First-principles data

ordered PtIn1.5Al0.5 (space group I-42d) / GGA-PBEsol / volume 20 Å^3/atom